Calculated properties

Q: What does r2SCAN+SOC give for electrons in NaLuS2 in R-3m?
A: The absolute Seebeck coefficient S(T = 600 K) at doping level N = 1e+18 cm⁻³ is -626 uV/K, the absolute Seebeck coefficient S(T = 600 K) at doping level N = 1e+19 cm⁻³ is -429 uV/K, the absolute Seebeck coefficient S(T = 600 K) at doping level N = 1e+20 cm⁻³ is -236 uV/K and the absolute Seebeck coefficient S(T = 600 K) at doping level N = 1e+21 cm⁻³ is -84 uV/K.

Task: estimate the r2SCAN+SOC result for holes in Mg2SiO4 in Fd-3m.
Answer: absolute Seebeck coefficient S(T = 600 K) at doping level N = 1e+18 cm⁻³ 906 uV/K, absolute Seebeck coefficient S(T = 600 K) at doping level N = 1e+19 cm⁻³ 708 uV/K, absolute Seebeck coefficient S(T = 600 K) at doping level N = 1e+20 cm⁻³ 510 uV/K and absolute Seebeck coefficient S(T = 600 K) at doping level N = 1e+21 cm⁻³ 311 uV/K

Task: estimate the r2SCAN+SOC result for electron carriers in Li2 Pd1 in No. 191 (remark: The undoped crystal's own electrons and holes change the coefficient by 10 μV/K or more up to 10²¹ per cm³ at 300 K, up to 10²¹ at 600 K and up to 10²¹ at 900 K, and the second set's often at heavier doping and lower temperature too. Those values hang on the overlap, and on giving electrons and holes the same relaxation time. HSE06 gives these bands no gap).
Answer: absolute Seebeck coefficient S(T = 600 K) at doping level N = 1e+18 cm⁻³ -7 uV/K, absolute Seebeck coefficient S(T = 600 K) at doping level N = 1e+19 cm⁻³ -7 uV/K, absolute Seebeck coefficient S(T = 600 K) at doping level N = 1e+20 cm⁻³ -7 uV/K and absolute Seebeck coefficient S(T = 600 K) at doping level N = 1e+21 cm⁻³ -7 uV/K

Task: estimate the HSE06 result for electrons in DyAsS in Pnma.
Answer: absolute Seebeck coefficient S(T = 600 K) at doping level N = 1e+18 cm⁻³ -73 uV/K, absolute Seebeck coefficient S(T = 600 K) at doping level N = 1e+19 cm⁻³ -117 uV/K, absolute Seebeck coefficient S(T = 600 K) at doping level N = 1e+20 cm⁻³ -120 uV/K and absolute Seebeck coefficient S(T = 600 K) at doping level N = 1e+21 cm⁻³ -44 uV/K

Q: What does r2SCAN+SOC give for hole carriers in yttrium oxyorthogermanate in No. 15?
A: The absolute Seebeck coefficient S(T = 600 K) at doping level N = 1e+18 cm⁻³ is 741 uV/K, the absolute Seebeck coefficient S(T = 600 K) at doping level N = 1e+19 cm⁻³ is 543 uV/K, the absolute Seebeck coefficient S(T = 600 K) at doping level N = 1e+20 cm⁻³ is 344 uV/K and the absolute Seebeck coefficient S(T = 600 K) at doping level N = 1e+21 cm⁻³ is 137 uV/K.

Task: estimate the r2SCAN+SOC result for holes in SnPO3F in P21/c.
Answer: absolute Seebeck coefficient S(T = 600 K) at doping level N = 1e+18 cm⁻³ 670 uV/K, absolute Seebeck coefficient S(T = 600 K) at doping level N = 1e+19 cm⁻³ 472 uV/K, absolute Seebeck coefficient S(T = 600 K) at doping level N = 1e+20 cm⁻³ 279 uV/K and absolute Seebeck coefficient S(T = 600 K) at doping level N = 1e+21 cm⁻³ 114 uV/K

Task: estimate the HSE06+SOC result for electron carriers in Ag4 Ca1 F6 in No. 1.
Answer: absolute Seebeck coefficient S(T = 600 K) at doping level N = 1e+18 cm⁻³ -511 uV/K, absolute Seebeck coefficient S(T = 600 K) at doping level N = 1e+19 cm⁻³ -315 uV/K and absolute Seebeck coefficient S(T = 600 K) at doping level N = 1e+20 cm⁻³ -137 uV/K

Q: What does r2SCAN+SOC give for electron carriers in Ag2 Ba1 F8 Ti1 in No. 10 (remark: The electrons are so heavy that they may hop rather than move in bands, which the calculation assumes)?
A: The absolute Seebeck coefficient S(T = 600 K) at doping level N = 1e+18 cm⁻³ is -796 uV/K, the absolute Seebeck coefficient S(T = 600 K) at doping level N = 1e+19 cm⁻³ is -597 uV/K, the absolute Seebeck coefficient S(T = 600 K) at doping level N = 1e+20 cm⁻³ is -399 uV/K and the absolute Seebeck coefficient S(T = 600 K) at doping level N = 1e+21 cm⁻³ is -204 uV/K.

Q: What does HSE06+SOC give for hole carriers in Ag1 La1 O2 in No. 166?
A: The absolute Seebeck coefficient S(T = 600 K) at doping level N = 1e+18 cm⁻³ is 830 uV/K, the absolute Seebeck coefficient S(T = 600 K) at doping level N = 1e+19 cm⁻³ is 632 uV/K, the absolute Seebeck coefficient S(T = 600 K) at doping level N = 1e+20 cm⁻³ is 433 uV/K and the absolute Seebeck coefficient S(T = 600 K) at doping level N = 1e+21 cm⁻³ is 235 uV/K.

Q: What does HSE06+SOC give for holes in CuPt-ordered GaAlAs2 in R3m?
A: The absolute Seebeck coefficient S(T = 600 K) at doping level N = 1e+18 cm⁻³ is 570 uV/K, the absolute Seebeck coefficient S(T = 600 K) at doping level N = 1e+19 cm⁻³ is 374 uV/K, the absolute Seebeck coefficient S(T = 600 K) at doping level N = 1e+20 cm⁻³ is 196 uV/K and the absolute Seebeck coefficient S(T = 600 K) at doping level N = 1e+21 cm⁻³ is 81 uV/K.

Q: What does HSE06+SOC give for holes in Cu2ZnSnS4 in I-4?
A: The absolute Seebeck coefficient S(T = 600 K) at doping level N = 1e+18 cm⁻³ is 682 uV/K, the absolute Seebeck coefficient S(T = 600 K) at doping level N = 1e+19 cm⁻³ is 485 uV/K, the absolute Seebeck coefficient S(T = 600 K) at doping level N = 1e+20 cm⁻³ is 291 uV/K and the absolute Seebeck coefficient S(T = 600 K) at doping level N = 1e+21 cm⁻³ is 120 uV/K.

Task: estimate the HSE06+SOC result for hole carriers in Mg2 N3 Ta1 in No. 12.
Answer: absolute Seebeck coefficient S(T = 600 K) at doping level N = 1e+18 cm⁻³ 632 uV/K, absolute Seebeck coefficient S(T = 600 K) at doping level N = 1e+19 cm⁻³ 436 uV/K, absolute Seebeck coefficient S(T = 600 K) at doping level N = 1e+20 cm⁻³ 259 uV/K and absolute Seebeck coefficient S(T = 600 K) at doping level N = 1e+21 cm⁻³ 127 uV/K

Q: What does HSE06+SOC give for hole carriers in As4 Be1 Cd1 Si2 in No. 82?
A: The absolute Seebeck coefficient S(T = 600 K) at doping level N = 1e+18 cm⁻³ is 570 uV/K, the absolute Seebeck coefficient S(T = 600 K) at doping level N = 1e+19 cm⁻³ is 377 uV/K, the absolute Seebeck coefficient S(T = 600 K) at doping level N = 1e+20 cm⁻³ is 210 uV/K and the absolute Seebeck coefficient S(T = 600 K) at doping level N = 1e+21 cm⁻³ is 98 uV/K.

Task: estimate the HSE06+SOC result for hole carriers in Bi2 O7 Te2 in No. 12.
Answer: absolute Seebeck coefficient S(T = 600 K) at doping level N = 1e+18 cm⁻³ 712 uV/K, absolute Seebeck coefficient S(T = 600 K) at doping level N = 1e+19 cm⁻³ 513 uV/K, absolute Seebeck coefficient S(T = 600 K) at doping level N = 1e+20 cm⁻³ 315 uV/K and absolute Seebeck coefficient S(T = 600 K) at doping level N = 1e+21 cm⁻³ 122 uV/K

Task: estimate the r2SCAN+SOC result for electron carriers in Cu1 K1 O1 in No. 139.
Answer: absolute Seebeck coefficient S(T = 600 K) at doping level N = 1e+18 cm⁻³ -627 uV/K, absolute Seebeck coefficient S(T = 600 K) at doping level N = 1e+19 cm⁻³ -430 uV/K, absolute Seebeck coefficient S(T = 600 K) at doping level N = 1e+20 cm⁻³ -239 uV/K and absolute Seebeck coefficient S(T = 600 K) at doping level N = 1e+21 cm⁻³ -75 uV/K

Q: What does HSE06+SOC give for electrons in Cu2ZnGeTe4 in I-42m?
A: The absolute Seebeck coefficient S(T = 600 K) at doping level N = 1e+18 cm⁻³ is -121 uV/K, the absolute Seebeck coefficient S(T = 600 K) at doping level N = 1e+19 cm⁻³ is -230 uV/K and the absolute Seebeck coefficient S(T = 600 K) at doping level N = 1e+20 cm⁻³ is -105 uV/K.